DFT-HSE06 run on Ba3SnCl2 (space group Immm), (001) surface, 13.7 Å film (remark: doubtful: this k-mesh is coarse for a metal) finished: electron affinity = 1.25 eV